Simulation summary

* CaAuZn2Sn [I4mm, #107]: DFT-r2SCAN absorption cross section per particle volume (C_abs/V) for a small sphere immersed in water, 400 to 700 nm 16 μm²/μm³, absorption cross section per particle volume (C_abs/V) for a small sphere immersed in water, 700 to 1350 nm 7.8 μm²/μm³
* Nb2VB6 [P6/mmm, #191]: DFT-r2SCAN absorption cross section per particle volume (C_abs/V) for a small sphere immersed in water, 400 to 700 nm 20 μm²/μm³, absorption cross section per particle volume (C_abs/V) for a small sphere immersed in water, 700 to 1350 nm 3.6 μm²/μm³
* Hf2TaVGe2 [Immm, #71]: DFT-r2SCAN absorption cross section per particle volume (C_abs/V) for a small sphere immersed in water, 400 to 700 nm 14 μm²/μm³, absorption cross section per particle volume (C_abs/V) for a small sphere immersed in water, 700 to 1350 nm 4.9 μm²/μm³
* Zr3AlB4 [Pmmm]: DFT-r2SCAN absorption cross section per particle volume (C_abs/V) for a small sphere immersed in water, 400 to 700 nm 12 μm²/μm³, absorption cross section per particle volume (C_abs/V) for a small sphere immersed in water, 700 to 1350 nm 5.3 μm²/μm³
* Hf4RhAl [I422, #97]: DFT-r2SCAN absorption cross section per particle volume (C_abs/V) for a small sphere immersed in water, 400 to 700 nm 17 μm²/μm³, absorption cross section per particle volume (C_abs/V) for a small sphere immersed in water, 700 to 1350 nm 3.8 μm²/μm³
* SnP2 [Cmmm, #65]: DFT-r2SCAN absorption cross section per particle volume (C_abs/V) for a small sphere immersed in water, 400 to 700 nm 17 μm²/μm³, absorption cross section per particle volume (C_abs/V) for a small sphere immersed in water, 700 to 1350 nm 9.1 μm²/μm³
* PuNi3-type GdFe3 [R-3m]: DFT-r2SCAN absorption cross section per particle volume (C_abs/V) for a small sphere immersed in water, 400 to 700 nm 15 μm²/μm³, absorption cross section per particle volume (C_abs/V) for a small sphere immersed in water, 700 to 1350 nm 4.8 μm²/μm³
* LaAg4Al8 [I4/mmm, #139]: DFT-r2SCAN absorption cross section per particle volume (C_abs/V) for a small sphere immersed in water, 400 to 700 nm 10 μm²/μm³, absorption cross section per particle volume (C_abs/V) for a small sphere immersed in water, 700 to 1350 nm 3.4 μm²/μm³